Calculated properties

Formula  Space group  Theory  Result
La6Pt2SSe3  C2/m  r2SCAN+rVV10  λ at the reflectance dip 580 nm; reflectance at the dip minimum 15 %
Ni3PdPt12  P4/mmm  r2SCAN meta-GGA  total magnetic moment per atom 0.00 μ_B/atom
C15H12CdN4O4  P-1  r2SCAN+rVV10  Cd 4d electron count per atom (filled states) 10; occupied Cd 4d band centre relative to the VBM -6.07 eV; C 2p electron count per atom (filled states) 2.7; occupied C 2p band centre relative to the VBM -4.86 eV; O 2p electron count per atom (filled states) 4.8; occupied O 2p band centre relative to the VBM -2.73 eV
AsCl6Na2Tl  R3  r2SCAN+rVV10  average Bader charge of Na 0.88 e; average Bader charge of Tl 0.76 e; average Bader charge of As 1.37 e; average Bader charge of Cl -0.65 e
S3Sn2Te  C2/m  r2SCAN+rVV10  shear modulus 19.2 GPa; elastic modulus (E) 47.8 GPa; ν 0.25; crystallographic density Dx 4.97 g/cm3; K 22.8 GPa; universal anisotropy factor AU 4.6
Br2CeS2  C2/m  r2SCAN+rVV10  formation energy -1.53 eV/atom
GaNaOS  Pmc21  r2SCAN shifted to the HSE06 gap  long-wavelength index of refraction 1.89; clamped-ion dielectric permittivity ε(∞) 3.57; refractive index n (λ = 589 nm) 1.94; long-wavelength Δn 0.180; 589 nm birefringence 0.209; reciprocal dispersive power 25
CuMgCl3  P21/m  r2SCAN+rVV10  VB1–VB2 splitting 0.05 eV
Ca2Ga5Pt3  Ibam  r2SCAN meta-GGA  mean atomic volume 18.6 Å3/atom
Ga2InNi  Cmcm  r2SCAN meta-GGA  bare Drude plasma energy 5.82 eV; minimum unscreened plasma energy over polarizations 5.42 eV; lowest-energy plasmon 13.97 eV; plasmonic figure of merit −ε′/ε″ at 633 nm 0.29; αs (opaque sample) 31 %; visible light transmittance of a 10 nm film 12 %
vanadium tetrafluoride  Cmmm  r2SCAN+U+rVV10  ⟨μ_spin(V)⟩ including induced moments 1 Bohr magnetons
copper(I) hexafluoroarsenate  P-31c  r2SCAN meta-GGA  mean atomic volume 12.6 Å3/atom